DFT results

* amorphous InGaZnO4 quenched at 270 K/ps, O atom (bonded to 1 In and 2 Ga; to 1 In, 2 Ga and 1 Zn without the defect; 2.92 Å from the defect) at interstitial H (charge -1; as H on metal; nearest metals Zn at 1.6 Å, Ga at 2.4 Å, Ga at 2.6 Å, Zn at 3.3 Å and Zn at 3.4 Å): r2SCAN (remark: such values missed their lab check; a learned potential made the glass; usually not the lowest form at this charge; includes a lasting rearrangement of the glass) oxygen-17 quadrupolar coupling C_Q 5.71 MHz, electric-field-gradient (EFG) asymmetry η 0.34
* In-Ga-Zn oxide (amorphous, 2:2:1 metal atomic ratio), O atom (bonded to 2 In and 1 Ga; 2.97 Å from the defect) (the higher in coupling of 2 such) at interstitial H (charge -1; as H on metal; nearest metals In at 1.9 Å, In at 2.0 Å, In at 2.8 Å, In at 3.1 Å and In at 3.4 Å): r2SCAN (remark: such values missed their lab check; a learned potential made the glass; usually not the lowest form at this charge) oxygen-17 quadrupolar coupling C_Q 5.30 MHz, electric-field-gradient (EFG) asymmetry η 0.71
* In-Ga-Zn oxide (amorphous, 2:1:1 metal atomic ratio), O atom (bonded to 1 In and 2 Ga; 3.21 Å from the defect) at interstitial H (charge +1; as a hydroxyl; nearest metals Ga at 2.5 Å, Zn at 2.6 Å, In at 2.7 Å, Zn at 2.8 Å and In at 3.0 Å): LAK on r²SCAN geometries (remark: such values missed their lab check; a learned potential made the glass; includes a lasting rearrangement of the glass) oxygen-17 quadrupolar coupling C_Q 5.62 MHz
* amorphous In-Ga-Zn oxide (In:Ga:Zn = 3:1:1), O atom (bonded to 2 In and 1 Zn; 3.79 Å from the defect) at an O vacancy (charge +2; the missing O was bonded to 2 In and 1 Zn; nearest metals In at 2.6 Å, In at 2.6 Å, Zn at 2.9 Å, Ga at 3.1 Å and In at 3.5 Å): r2SCAN (remark: such values missed their lab check; a learned potential made the glass; includes a lasting rearrangement of the glass) oxygen-17 quadrupolar coupling C_Q 4.56 MHz, electric-field-gradient (EFG) asymmetry η 0.71